At the r²SCAN level, FeB2O4 (C2/c, #15) (remark: not the ground state) shows an atomic volume of 8 Å³/atom.
At the PET-MAD-S 1.6 (machine-learned potential) level, Mg4InNbO8 (F-43m, #216) shows a bulk modulus K of 135 GPa.
At the PBEsol level, Ba2Bi2O5 (P4/mmm) shows an atomic volume of 18 Å³/atom.
At the HSE06 level, Sr2ThCu2S5 (C2/m, #12) shows a unit-cell edge length a of 13.10 Å, a cell parameter along the b axis of 4.045 Å, a lattice parameter c of 9.397 Å, a ρ_calc of 5.096 g/cm^3, an average nearest-neighbor distance of 2.515 Å and a lattice angle β of the conventional cell of 114.6 degrees.
At the HSE06 level, SrPbAlNbO6 (F-43m, #216) shows a calculated electronic band gap of 4.3 eV.
At the HSE06 level, MgScPt (I4mm, #107) (on the lattice of MgScNi) shows a calculated electronic band gap of 0.0 eV.
At the PBEsol level, Mo2Al (Fmmm, #69) (remark: without LO-TO splitting) shows a highest phonon wavenumber at q = 0 (without LO–TO splitting) of 348 cm^-1.
At the PBEsol level, Ba4Ca4Ga3Sn (P1) shows a vL (polycrystal) of 3.043 km s⁻¹, a transverse sound velocity vt of the polycrystalline aggregate of 1.745 km s⁻¹ and a Debye characteristic temperature from elastic data of 177.1 K.
At the PBEsol level, TaNbCN (P63mc, #186) shows an intrinsic resistivity at 300 K of 21 μΩ cm.
At the HSE06 level, Ti2Rh (I4/mmm) (-3% uniaxial strain along [001], other dimensions held) shows a calculated electronic band gap of 0.0 eV. Experimentally, unstrained Ti2Rh (phase not stated) has a band gap of 0 eV (a metal, no gap).
According to HSE06, tetragonal SrC2 (I4/mmm, #139) (-1.5% biaxial strain in the (001) plane) has a unit-cell edge length a of 4.049 Å, a lattice parameter c of 6.813 Å, a ρ_calc of 3.319 g/cm^3, an average nearest-neighbor distance of 1.761 Å, a shortest C–neighbor distance in the first coordination shell of 1.251 Å and a longest C–neighbour distance in the first coordination sphere of 1.251 Å. In experiments on unstrained SrC2 (C11, I4/mmm), a = 4.12, c = 6.69 Å. In experiments on unstrained SrC2 (I4/mmm), the density is 3.19 g/cm³ (pycnometry).
According to MVS, HfZrSe3Te (P3m1) has an electronic density of states near the Fermi level (within about 0.2 eV) of 0.089 states/eV per atom.
At the HSE06 level, Hf3TiC4 (I4/mmm) (remark: doubtful: it includes the strain energy of another functional's geometry) shows a formation energy from the elements of -1.0 eV per atom.
According to LDA, KLi2Sb (R-3m, #166) (remark: without LO-TO splitting) has a highest phonon wavenumber at q = 0 (without LO–TO splitting) of 402 cm^-1.
According to rVV10, MgBiSbF12 (P1, #1) (+1.5% biaxial strain in the (001) plane) (remark: without LO-TO splitting) has a highest phonon wavenumber at q = 0 (without LO–TO splitting) of 636 cm^-1.
According to optB88-vdW, ordered Mg0.25Cd0.5Zn0.25Se (Pm, #6) (at 0.5 GPa) has an atomic volume of 27 Å³/atom.